DFT results

SrEuZrTiO₆ [F4̄3m] by r²SCAN -> real part of the dielectric function at 633 nm 4.7, imaginary permittivity ε″ at 633 nm 0.00